Calculated properties

Calculations on Ga3GeSr4 (space group Pmm2, #25) with isotropic Eliashberg theory in r²SCAN yield a superconducting transition temperature from isotropic Eliashberg theory of 0.8 K.

With isotropic Eliashberg theory in r²SCAN, we obtain for Ag5Au4Sn (space group P-1, #2) a superconducting transition temperature from isotropic Eliashberg theory of 0.0 K.

With isotropic Eliashberg theory in PBEsol, we obtain for CaPd4P2 (space group P42/mnm) a superconducting transition temperature from isotropic Eliashberg theory of 0.8 K.

Calculations on GaPtSm (space group Pnma, #62) with isotropic Eliashberg theory in PBEsol yield a superconducting transition temperature from isotropic Eliashberg theory of 0.8 K.

Calculations on ScTa2Al4 (space group I4/mmm) (spin-orbit: if heavy) with Eliashberg theory (on r²SCAN's linear response, with PBEsol's spin-orbit correction) yield a superconducting transition temperature from isotropic Eliashberg theory of 0.0 K, a superconducting transition temperature from anisotropic Eliashberg theory in r2SCAN, including any correction for spin-orbit coupling of 0.0 K, an electron-phonon mass enhancement parameter λ of 0.26, an α²F-weighted log-average phonon energy from r2SCAN, including any correction for SOC of 19.9 meV, a Sommerfeld coefficient γ (r2SCAN, SOC-corrected where applicable) of 7.25 mJ/(mol K²) and a r2SCAN λ⟨ω²⟩ with spin-orbit correction where applied of 152 meV².

Calculations on Zr2TlIn (space group P4/mmm) (spin-orbit: if heavy) with Eliashberg theory (on r²SCAN's linear response, with PBEsol's spin-orbit correction) yield a superconducting transition temperature from isotropic Eliashberg theory of 0.0 K, a superconducting transition temperature from anisotropic Eliashberg theory in r2SCAN, including any correction for spin-orbit coupling of 0.2 K, an electron-phonon mass enhancement parameter λ of 0.35, an α²F-weighted log-average phonon energy from r2SCAN, including any correction for SOC of 13.3 meV, a Sommerfeld coefficient γ (r2SCAN, SOC-corrected where applicable) of 7.45 mJ/(mol K²) and a r2SCAN λ⟨ω²⟩ with spin-orbit correction where applied of 86 meV².

Calculations on InPt2Y (space group P63/mmc, #194) with isotropic Eliashberg theory in PBEsol yield a superconducting transition temperature from isotropic Eliashberg theory of 0.2 K.

With isotropic Eliashberg theory in r²SCAN, we obtain for MoB (space group I41/amd) a superconducting transition temperature from isotropic Eliashberg theory of 0.7 K.

Calculations on C2N3Sc8 (space group C2/m, #12) with isotropic Eliashberg theory in r²SCAN yield a superconducting transition temperature from isotropic Eliashberg theory of 0.0 K.

With isotropic Eliashberg theory in r²SCAN, we obtain for CN3Ti4 (space group Pm-3m, #221) a superconducting transition temperature from isotropic Eliashberg theory of 5.4 K.

With isotropic Eliashberg theory in r²SCAN, we obtain for Ga5Ti4Zn (space group P4/m, #83) (spin-orbit: if heavy) a superconducting transition temperature from isotropic Eliashberg theory of 0.0 K.

With isotropic Eliashberg theory in PBEsol, we obtain for B2HfTc (space group Pnma, #62) a superconducting transition temperature from isotropic Eliashberg theory of 0.5 K.

With isotropic Eliashberg theory in r²SCAN, we obtain for ScZr7 (space group P-6m2) (spin-orbit: if heavy) a superconducting transition temperature from isotropic Eliashberg theory of 0.2 K.

Calculations on AlPrPt (space group P-62m, #189) with isotropic Eliashberg theory in r²SCAN yield a superconducting transition temperature from isotropic Eliashberg theory of 4.4 K.

With isotropic Eliashberg theory in r²SCAN, we obtain for Y3HgS (space group Pnma) a superconducting transition temperature from isotropic Eliashberg theory of 0.0 K.

Calculations on Yb2Zn17 (space group R-3m, #166) with isotropic Eliashberg theory in r²SCAN yield a superconducting transition temperature from isotropic Eliashberg theory of 0.0 K.

Calculations on Pt2NiGe (space group Fmmm) with isotropic Eliashberg theory in r²SCAN yield a superconducting transition temperature from isotropic Eliashberg theory of 0.0 K.

With isotropic Eliashberg theory in r²SCAN, we obtain for B2La3N4 (space group Immm, #71) a superconducting transition temperature from isotropic Eliashberg theory of 0.0 K.

With isotropic Eliashberg theory in PBEsol, we obtain for rock-salt tantalum monocarbide (space group Fm-3m, #225) a superconducting transition temperature from isotropic Eliashberg theory of 7.4 K. Experiment gives it a superconducting temperature of 10 K (approximate value).

With isotropic Eliashberg theory in r²SCAN, we obtain for Cu3Pm (space group P63/mmc, #194) a superconducting transition temperature from isotropic Eliashberg theory of 1.6 K.

Calculations on Th3P4-type La3S4 with isotropic Eliashberg theory in PBEsol yield a superconducting transition temperature from isotropic Eliashberg theory of 13.1 K. Measurements on it find a superconducting temperature of 8.1 K (Th3P4 type).

Calculations on CdSc8S4 (space group I4/m) with isotropic Eliashberg theory in PBEsol yield a superconducting transition temperature from isotropic Eliashberg theory of 0.2 K.

Calculations on Rh3Se8 (space group R-3, #148) with isotropic Eliashberg theory in r²SCAN yield a superconducting transition temperature from isotropic Eliashberg theory of 0.0 K.

Calculations on tetratin triphosphide (space group R-3m, #166) with isotropic Eliashberg theory in PBEsol yield a superconducting transition temperature from isotropic Eliashberg theory of 0.3 K.